First-principles data

1. Li3Zn (Fm-3m): DFT (PBE) ΔE_f -0.10 eV/atom
2. HNa₂SbSr (P4/mbm): HSE06 hybrid DFT ΔE_f -0.65 eV/atom
3. Ge₆Mn₆Zr (P6/mmm): r2SCAN meta-GGA ΔE_f -0.28 eV/atom
4. BaGe₂In₂ (Pnma): r2SCAN meta-GGA ΔE_f -0.44 eV/atom